When a C atom (bonded to 3 H and N; one of 2 alike) of intact adsorbed HNMe2 on a-HfO$_{2}$ (6.7 F/nm²) (coverage 0.84 per nm²) is calculated with r2SCAN+rVV10 (remark: one small patch, and a learned potential made the glass; the surface is metastable, as it has a lower form; a bond of the surface opens), the d_C-H is 1.09 Å, the d_C-N is 1.48 Å and the height z (z = 0 at the top heavy atom of the adsorbate-free surface) is 0.6 Å.
When a C atom (in CH3Ga; bonded to 3 H and Ga) of the adsorbed product of the step O-H* + O-GaMe2* → (O)2GaMe* + CH4 (earlier: GaMe3 binds at O-H and loses Me as CH4) on α-Al$_{2}$O$_{3}$ (0001) (hydroxylated, bridging OH: 15.3 nm⁻²) (coverage 0.73 per nm²) is calculated with r2SCAN+rVV10 (remark: the product may have lower forms), the d_C-H is 1.09 Å, the d_C-Ga is 1.95 Å and the height z (z = 0 at the top heavy atom of the adsorbate-free surface) is 2.7 Å.
We ran r2SCAN+rVV10 on a C atom (in CH3; bonded to 3 H, and to Ti of the surface) of the adsorbed product of the step AlMe2Cl → AlMeCl* + Me* on clean TiN(100) (coverage 0.86 per nm²) (remark: the program warned about the relaxation's electronic state; the product may have lower forms) and found that its d_C-H is 1.10 Å, its interatomic distance of the C-Ti bond (adsorbate to substrate) is 2.14 Å and its height z (z = 0 at the top heavy atom of the adsorbate-free surface) is 2.3 Å.
When a C atom (in C9H15Pt; bonded to H, 2 C and Pt, and to Pt of the surface) of the adsorbed product of the step Pt(MeCp)Me3 → C9H15Pt* + H* (Pt(MeCp)Me3 dissociates at a C-H bond of the ring's methyl) on 0.25 ML O(fcc)/Pt(111)-(2×2) (coverage 0.94 per nm²) is calculated with r2SCAN+rVV10 (remark: the program warned about the relaxation's electronic state; the product may have lower forms), the d_C-H is 1.09 Å, the smallest bonded C–C distance is 1.47 Å, the upper end of the C–C bond-length range is 1.48 Å, the d_C-Pt is 2.48 Å, the interatomic distance of the C-Pt bond (adsorbate to substrate) is 2.20 Å and the height z (z = 0 at the top heavy atom of the adsorbate-free surface) is 1.2 Å.
When a C atom (in C8H13Pt; bonded to H, 2 C and Pt; one of 4 alike) of the adsorbed product of the step Pt(MeCp)Me3 → Pt(MeCp)Me2* + Me* on pristine copper (111) substrate (coverage 1.14 per nm²) is calculated with r2SCAN+rVV10 (remark: the product may have lower forms), the d_C-H is 1.08 Å, the smallest bonded C–C distance is 1.42 Å, the upper end of the C–C bond-length range is 1.43 Å, the d_C-Pt is 2.38 Å and the height z (z = 0 at the top heavy atom of the adsorbate-free surface) is 4.7 Å.
We ran r2SCAN+rVV10 on a C atom (bonded to 3 H and C; one of 4 alike) of intact adsorbed Zr(NEtMe)4 on bare (100)-oriented silicon surface with asymmetric dimers in a primitive (2×2) pattern (coverage 0.42 per nm²) (remark: partly dissociated, with a bond stretched by over 18%) and found that its d_C-H is 1.09 Å, its length of the C–C bond is 1.53 Å and its height z (z = 0 at the top heavy atom of the adsorbate-free surface) is 4.6 Å.
We ran r2SCAN+rVV10 on a C atom (bonded to H and 2 C, and to 3 Ru of the surface) of intact adsorbed HfCp2Me2 on pristine ruthenium (0001) substrate (coverage 0.99 per nm²) (remark: partly dissociated, with a bond stretched by over 18%) and found that its d_C-H is 1.17 Å, its length of the C–C bond is 1.46 Å, its shortest C(adsorbate)–Ru(surface) bond length is 2.20 Å, its longest C–Ru bond length to the surface is 2.50 Å and its height z (z = 0 at the top heavy atom of the adsorbate-free surface) is 1.8 Å.
When a C atom (bonded to 3 H and Si; C-Si 1.87 Å) of intact adsorbed SiMe3(NMe2) on bare β-Si3N4(10-10) (coverage 0.76 per nm²) is calculated with r2SCAN+rVV10 (remark: a bond of the surface opens), the d_C-H is 1.09 Å and the height z (z = 0 at the top heavy atom of the adsorbate-free surface) is 5.1 Å.